Simulation summary

Crystal & Symmetry & Functional & Calculated smallest direct gap [eV] & Mass density [g/cc] & Formation energy ΔE$_{cp}$ relative to the most competing phases [meV per atom] & observed \\
\hline
GaSeCl & Pca2$_1$, no. 29 & HSE06+D3 & 3.97 & 4.06 & 12 & GaSeCl (phase not stated): density = 3.54 g/cm³ \\